We ran DFT-PBEsol on the tetragonal CuNiZrSi2(100) surface (I-4m2, No. 119) (t_film = 3.7 Å) and found that its density of states within about 0.2 eV of the Fermi level is 0.624 states/eV per atom. We ran DFT-r2SCAN on the orthorhombic FeHfB4(110) surface (Cmmm, No. 65) (t_film = 11.1 Å) and found that its density of states within about 0.2 eV of the Fermi level is 0.430 states/eV per atom. When a (010) film of ZnHf2Si (around 9 Å in thickness, indices relative to the ordered structure's axes, outermost Zn exchanged for Hg) is calculated with DFT-r2SCAN, the density of states within about 0.2 eV of the Fermi level is 0.801 states/eV per atom. We ran DFT-r2SCAN on a (001) film of Al2GaCa (around 11 Å in thickness, indices relative to the ordered structure's axes, outermost Al exchanged for Sn) (remark: doubtful) and found that its density of states within about 0.2 eV of the Fermi level is 0.335 states/eV per atom. We ran DFT-PBEsol on the (110) surface of CaYS2 (P4/mmm) (5.5 Å film) and found that its density of states within about 0.2 eV of the Fermi level is 0.339 states/eV per atom. We ran DFT-PBEsol on the tetragonal RhZnLaGe2(100) surface (I-4m2, No. 119) (t_film = 4.2 Å) (remark: doubtful) and found that its density of states within about 0.2 eV of the Fermi level is 0.684 states/eV per atom. When cubic TaCs2Br6 (Fm-3m, No. 225) is calculated with DFT-HSE06 (remark: doubtful: the cells may be in different spin or electronic states, so their differences needn't come from the stated change), the density of states within about 0.2 eV of the Fermi level is 1.064 states/eV per atom. When the rhombohedral ordered AlAs0.5Sb0.5(010) surface (R-3m, No. 166) (t_film = 5.7 Å) is calculated with BEEF-vdW, the density of states within about 0.2 eV of the Fermi level is 0.720 states/eV per atom. When orthorhombic BiSn2Ag (Cmcm, No. 63) is calculated with r2SCAN-L, the density of states within about 0.2 eV of the Fermi level is 0.461 states/eV per atom. We ran DFT-r2SCAN on the monoclinic Mo2V7(100) surface (C2/m, No. 12) (t_film = 9.0 Å) and found that its density of states within about 0.2 eV of the Fermi level is 1.092 states/eV per atom. We ran DFT-r2SCAN on the rhombohedral Cu4ScP2(11-20) surface (R-3m, No. 166) (t_film = 9.8 Å) and found that its density of states within about 0.2 eV of the Fermi level is 0.275 states/eV per atom. When the tetragonal Zn4Ru(110) surface (I4/m, No. 87) (t_film = 13.2 Å) is calculated with DFT-PBEsol, the density of states within about 0.2 eV of the Fermi level is 0.398 states/eV per atom. We ran DFT-r2SCAN on a (110) film of VMnAl2 (about 12 Å thick, with In for the outermost Al) (remark: doubtful) and found that its density of states within about 0.2 eV of the Fermi level is 0.381 states/eV per atom, its spin polarisation near the Fermi level is -19.75 % and its largest spin moment on one atom is 3.394 μB. We ran DFT (LDA) on hexagonal GaSc4C2Sb (P-6m2, No. 187) and found that its density of states within about 0.2 eV of the Fermi level is 0.378 states/eV per atom. When the trigonal In2AgAuNi(11-20) surface (P3m1, No. 156) (t_film = 8.8 Å) is calculated with DFT-HSE06 (remark: doubtful), the density of states within about 0.2 eV of the Fermi level is 0.381 states/eV per atom. When the (001) surface of BaNiGa2 (Cmcm) (3.5 Å film) is calculated with DFT-HSE06 (remark: doubtful: the k-mesh, or the interpolation on it, may be too coarse), the density of states within about 0.2 eV of the Fermi level is 0.434 states/eV per atom.